Q: What does DFT-LDA give for Cd4HgSeTe4 (Cm) (remark: doubtful: it includes the strain energy of another functional's geometry)?
A: The E$_f$ is -0.32 eV/atom.

Task: estimate the HSE06 hybrid DFT result for rhombohedral intermetallic CoNi$_2$Cu(11-20) surface (R-3m, rhombohedral) (4.9 Å film).
Answer: calculated energy gap 0.00 eV

Q: What does r2SCAN meta-GGA give for O incorporated on the N sublattice in rhombohedral Ti$_4$MoC$_4$N (R-3m, rhombohedral) (1 in 4)?
A: The substitution energy E$_{sub}$ is -1.79 eV.

Task: estimate the PBEsol+D3(BJ) result for a (100) slab of tetragonal strontium telluride (SrTe$_3$) (P-42$_1$m, tetragonal) (7.8 Å film).
Answer: ionization potential (IP) 5.33 eV

Task: estimate the r2SCAN meta-GGA result for rhombohedral Na$_2$ScO$_6$I (R-3, rhombohedral).
Answer: cell volume per atom 11.6 Å3/atom

Task: estimate the r2SCAN meta-GGA result for Ti incorporated on the Sc sublattice in orthorhombic Sc$_2$S$_2$Se (Immm, orthorhombic) (1 in 18).
Answer: net magnetic moment of the simulation cell (spin only) 1 Bohr magnetons and maximum spin magnetic moment on a single atom 0.806 Bohr magnetons

Task: estimate the HSE06 hybrid DFT result for cubic intermetallic NiBi$_2$ (Pa-3, cubic).
Answer: density of states within about 0.4 eV of the Fermi energy 0.399 states/eV per atom

Task: estimate the r2SCAN meta-GGA result for a neutral Cl vacancy in Cs2SrCdCl6 (Fm-3m) (30-atom cell).
Answer: average outward movement of the atoms coordinating the defect site -0.263 Å and greatest distance moved by any host atom 0.624 Å

Q: What does MS-B86bl give for a neutral P vacancy (site 2 of 6) in In4GaAlP6 (P3m1) (48-atom cell) (remark: doubtful: the moment doesn't fit the electron count, so bands are partly filled on this k-mesh)?
A: The net magnetic moment of the simulation cell (spin only) is 0.551 Bohr magnetons and the maximum spin magnetic moment on a single atom is 0.049 Bohr magnetons.

Q: What does TM give for tetragonal Cs$_2$SnCl$_2$I$_2$(100) surface (I4/mmm, tetragonal) (13.8 Å film)?
A: The calculated direct band gap is 1.883 eV.
Experimentally, bulk Cs2SnCl2I2 (I4/mmm) has a band gap of 2.62 eV.

Q: What does r2SCAN meta-GGA give for a (100) film of K2MgGeSe4 (about 12 Å thick (on the ordered crystal's own axes), with S for the outermost Se)?
A: The conduction band minimum below the vacuum level is 3.30 eV.

Q: What does HSE06 hybrid DFT give for the (10-10) surface of Pb2SnS2Te (P-3m1) (7.4 Å film)?
A: The ionization potential (IP) is 5.46 eV.

Task: estimate the GGA-PBEsol result for the neutral Cu vacancy in rhombohedral intermetallic LaPdCuZn (R3m, rhombohedral) (32-atom cell, from the pure elements).
Answer: defect formation energy 0.48 eV

Task: estimate the GGA-PBEsol result for orthorhombic intermetallic Ir$_2$Ni(001) surface (Pnma, orthorhombic) (3.9 Å film).
Answer: density of states within about 0.2 eV of the Fermi energy 1.309 states/eV per atom, DOS spin polarization near E$_F$ 0.36 % and maximum spin magnetic moment on a single atom 0.693 Bohr magnetons

Q: What does HSE06 hybrid DFT give for Sb incorporated on the Sn sublattice in orthorhombic tin silicide (SnSi$_4$) (Imm2, orthorhombic) (1 in 10)?
A: The calculated largest gap near E$_F$ is 0.556 eV and the calculated HOMO-LUMO gap is 0.000 eV.

Q: What does GGA-PBEsol give for a (10-10) slab of intermetallic Hf$_2$Mn$_3$Fe (about 12 Å thick (on the ordered crystal's own axes), with Ti for the outermost Mn)?
A: The density of states within about 0.2 eV of the Fermi energy is 1.224 states/eV per atom, the DOS spin polarization near E$_F$ is 12.34 % and the maximum spin magnetic moment on a single atom is 1.488 Bohr magnetons.